First-principles data

[MN12-SX] Cd2SeTe [Pmn21]: computed smallest valence-to-conduction band gap at the same k-point = 1.208 eV
[HISS+SOC] CsSiSe3 [P-1, #2]: computed smallest valence-to-conduction band gap at the same k-point = 2.981 eV
[HSE06] SnGa4O8 [C2/m, #12]: computed smallest valence-to-conduction band gap at the same k-point = 4.078 eV
[HISS] dicopper tin trisulfide [Cc, #9], -1% uniaxial deformation along [001]: computed smallest valence-to-conduction band gap at the same k-point = 1.418 eV, strain energy Es = 0.560 meV atom⁻¹, uniaxial normal stress (compression negative) = -0.883 GPa
[HSE06] SiGe9 [I-4m2, #119]: computed smallest valence-to-conduction band gap at the same k-point = 0.985 eV
[HISS] B7NAs6 [R3, #146]: computed smallest valence-to-conduction band gap at the same k-point = 3.634 eV
[LDA] SnHgLi2SeTe3 [Cm, #8]: computed smallest valence-to-conduction band gap at the same k-point = 0.400 eV
[GW (G0W0 from HSE06)] ScGa2Al2N5 [R3m], +0.5% biaxial strain in the (0001) plane: computed smallest valence-to-conduction band gap at the same k-point = 4.109 eV
[HLE17] Zn4SeS2Te [I-4, #82]: computed smallest valence-to-conduction band gap at the same k-point = 2.394 eV
[evGW@r²SCAN] gallium orthovanadate [Fd-3m, #227]: computed smallest valence-to-conduction band gap at the same k-point = 6.231 eV
[HSE06] BiLaLi2Te4 [P2/m, #10], lattice fixed to that of Li2YBiTe4: computed smallest valence-to-conduction band gap at the same k-point = 2.128 eV
[r²SCANh] ZnMgTe2 [Pmc21, #26]: computed smallest valence-to-conduction band gap at the same k-point = 2.688 eV